Q: What does r²SCAN with semicore states give for an O atom (bonded to 2 In, 1 Ga and 1 Zn at 1.90 to 2.42 Å) in InGaZnO4 in a low-density amorphous state at 4.75 g/cm³ (undefected host, quenched structure no. 5) (remark: such values missed their lab check; a learned potential made the glass)?
A: The ¹⁷O NMR quadrupolar coupling parameter C_Q is -3.12 MHz.

Task: estimate the r2SCAN meta-GGA result for an O atom (bonded to 2 In, 1 Ga and 1 Zn; to 2 In and 1 Ga without the defect; 2.76 Å from the defect) at an O vacancy holding one H (charge +1; as H on metal; the missing O was bonded to 1 In, 1 Ga and 2 Zn; nearest metals Zn at 1.8 Å, Zn at 2.1 Å, In at 2.5 Å, Ga at 2.9 Å and Zn at 3.4 Å) in amorphous In-Ga-Zn-O (In:Ga:Zn = 4:2:3) (remark: such values missed their lab check; a learned potential made the glass).
Answer: ¹⁷O NMR quadrupolar coupling parameter C_Q -3.24 MHz and ηQ 0.11

Q: What does HSE06 on r²SCAN geometries give for an O atom (bonded to 2 In and 1 Ga at 1.87 to 2.17 Å) in amorphous In-Ga-Zn-O (In:Ga:Zn = 3:1:1) (undefected host, quenched structure no. 3) (remark: such values missed their lab check; a learned potential made the glass)?
A: The ¹⁷O NMR quadrupolar coupling parameter C_Q is 5.11 MHz.

Task: estimate the r2SCAN meta-GGA result for an O atom (bonded to 2 In and 2 Zn; 3.41 Å from the defect) at an O vacancy holding one H (charge -1; as H on metal; the missing O was bonded to 1 In and 2 Ga; nearest metals Zn at 1.7 Å, In at 1.8 Å, In at 2.3 Å, In at 2.4 Å and Ga at 3.5 Å) in amorphous In-Ga-Zn oxide (In:Ga:Zn = 4:1:1) (remark: such values missed their lab check; a learned potential made the glass; metals trap two of the electrons, and in HSE06 such forms are almost never as stable as charge +1).
Answer: ¹⁷O NMR quadrupolar coupling parameter C_Q 2.64 MHz and ηQ 0.56